We ran r2SCAN+U on AlMnNbO5 (P-1, No. 2) and found that its magnetic moment is 0.00 μB per atom.
We ran rev-vdW-DF2 on In2Sn (P-3m1, No. 164) and found that its formation energy is 0.01 eV per atom.
We ran r2SCAN meta-GGA on LiO8Sb3 (P21/c, No. 14) and found that its shear modulus is 83 GPa and its Young's modulus is 208 GPa.
We ran DFT (PBEsol) on B8V3 (C2/m, No. 12) and found that its formation energy is -0.61 eV per atom.
When As2La4O4S5 (P1, No. 1) is calculated with HSE06 hybrid DFT, the calculated band gap is 2.06 eV.
When ZnB4N4 (P-3m1) is calculated with r2SCAN+rVV10, the least plasma energy over polarisations is 0.00 eV, the ratio of the second-greatest to the greatest of the three principal plasma energies is 1, the share of sunlight that a flat surface absorbs is 67 %, the transmittance of daylight through a film 10 nm thick is 78 %, the plasmonic quality −ε1/ε2 at 1550 nm is 2.89 and the reflectance at 1550 nm is 63 %.
We ran r2SCAN+rVV10 on Mg3Si2Te6 (R-3, No. 148) and found that its density is 4.70 g/cm³, its energy above competing phases is -13 meV/atom and its cohesive energy is 3.35 eV/atom.
We ran DFT (PBEsol) on HfNTa (P3m1, No. 156) and found that its formation energy is -1.19 eV per atom.
We ran an optimally tuned hybrid (PBE-based, with a spin-orbit correction) on InPS2Se2 (C2, No. 5) and found that its calculated excess of the least direct gap over the band gap, by the optimally tuned hybrid is 0.30 eV.
When GeP2Pt2S (Pca21, No. 29) is calculated with HSE06 hybrid DFT, the magnetic moment is 0.00 μB per atom.
When BeLi6O4 (P42/nmc, No. 137) is calculated with HSE06 hybrid DFT, the calculated band gap is 7.15 eV.
When the (01-12) surface of Na4Cl (R-3m) is calculated with r2SCAN meta-GGA, the work function is 2.58 eV.
We ran r2SCAN meta-GGA on Al5As2Ga2In3Sb8 (P1, No. 1) and found that its shear modulus is 31 GPa and its Young's modulus is 79 GPa.
We ran r2SCAN+rVV10 on MgN2Ti (I-42d, No. 122) and found that its formation energy is -1.48 eV per atom.
When tetragonal BLiO2 (temperature: 300) is calculated with r2SCAN meta-GGA, the lattice thermal conductivity along c at 300 K by the Boltzmann equation in r2SCAN is 37.79 W/(m K).
When Li2NSr2 (R-3m, No. 166) is calculated with vdW-DF3-opt2, the density is 2.51 g/cm³, the energy above competing phases is 65 meV/atom and the states at Fermi level is 0.36 per eV per atom.
When AuPtTe4 (P-3m1, No. 164) is calculated with r2SCAN+rVV10, for the best-conducting or the mean polarisation (remark: above a zero of ε1 at 5.96 eV that is too damped to count), the energy of the lowest plasmon for the best-conducting or the mean polarisation is 18.27 eV.
When a (103)-oriented HfMoNb4 surface (Pmma, No. 51) is calculated with r2SCAN meta-GGA, the work function is 3.73 eV.
When HgMn2NiO6 (Cmcm, No. 63) is calculated with r2SCAN+DMFT at 600 K with no U on the anions, paramagnetic, at long wavelengths, the long-wave refractive index by DMFT is 2.45.
When Au2KNa2 (P42/mnm, No. 136) is calculated with r2SCAN meta-GGA, the formation energy is -0.28 eV per atom.
We ran r2SCAN+rVV10, for the best-conducting or the mean polarisation on K2Cu3Se3 (Cmc21) and found that its energy of the lowest plasmon for the best-conducting or the mean polarisation is 1.75 eV.
We ran r2SCAN meta-GGA on MgO4Sb2 (P42/mbc, No. 135) (temperature: 300) and found that its lattice thermal conductivity in its best direction at 300 K by the Boltzmann equation in r2SCAN is 6.05 W/(m K), its mean lattice thermal conductivity with one isotope of each element at 300 K by the Boltzmann equation in r2SCAN is 4.38 W/(m K), its share of the heat-carrying phonons' scattering that is by four-phonon collisions at 300 K by the Boltzmann equation in r2SCAN is 16.0 %, its free path beyond which half of the heat is carried at 300 K by the Boltzmann equation in r2SCAN is 26.8 nm, its lattice thermal conductivity along a at 300 K by the Boltzmann equation in r2SCAN is 3.43 W/(m K) and its lattice thermal conductivity along b at 300 K by the Boltzmann equation in r2SCAN is 3.43 W/(m K).
When Cs3Ge (I-43m, No. 217) (wavelength: 555, thickness: 200) is calculated with r2SCAN meta-GGA, the redness a* is 4, the yellowness b* is 0.0, the chroma C* is 4, the share of sunlight that a flat surface absorbs is 75 %, the transmittance of daylight through a film 200 nm thick is 5 % and the width of the hyperbolic range of photon energy is 0.00 eV.
We ran r2SCAN+rVV10 on Au4Rb3 (Cmcm, No. 63) and found that its volume is 30.4 Å³ per atom.
When ScZr6N8 (Fm-3m) is calculated with r2SCAN meta-GGA, the magnetic moment is 0.00 μB per atom.
When LiN4Zr3 (I4/mmm, No. 139) is calculated with r2SCAN meta-GGA, the magnetic moment is 0.00 μB per atom.
When a (20-1)-oriented Ir5Li3NiZn surface (Cm, No. 8) (non-spin-polarized) is calculated with DFT (PBEsol), the surface energy is 1.90 J/m².
When Co4Be16Al3 (P-43m) is calculated with r2SCAN meta-GGA, the largest atomic moment is 0.78 μB, the magnetisation is 0.00 T and the lead of parallel spins over the best other order is -9 meV per magnetic atom.
When BeSe3Si (Cc, No. 9) (pair: Be Si) is calculated with a learned potential, the cost of the cheapest exchange of two atoms by a learned potential, in cells that it relaxed and DFT didn't is 0.81 eV and the height of the lowest other order in the smallest cells, or in any if it lies clearly below the crystal, by a learned potential, in cells that it relaxed and DFT didn't is -1 meV per atom.
When BeIn2S4 (Fd-3m, No. 227) is calculated with r2SCAN+rVV10, the magnetic moment is 0.00 μB per atom.
In the lab, AlLiO6Si2 (C2/c) shows a thermal conductivity of 5.65 W/(m K) (spodumene, 298 K, natural). We ran Boltzmann equation in PET-MAD, on a structure that the potential relaxed and DFT didn't on AlLiO6Si2 (C2/c, No. 15) (temperature: 300) and found that its mean lattice thermal conductivity at 300 K by the Boltzmann equation in a learned potential is 5.04 W/(m K), its lattice thermal conductivity in its best direction at 300 K by the Boltzmann equation in a learned potential is 7.12 W/(m K), its lattice thermal conductivity in its worst direction at 300 K by the Boltzmann equation in a learned potential is 3.80 W/(m K), its ratio of the best direction's lattice thermal conductivity to the worst's at 300 K by the Boltzmann equation in a learned potential is 1.88, its mean lattice thermal conductivity with one isotope of each element at 300 K by the Boltzmann equation in a learned potential is 5.07 W/(m K) and its share of the lattice thermal conductivity that is tunnelling between modes at 300 K by the Boltzmann equation in a learned potential is 16.40 %.
We ran r2SCAN+rVV10 on MoPt3Sb12 (R-3, No. 148) and found that its bulk modulus is 95 GPa.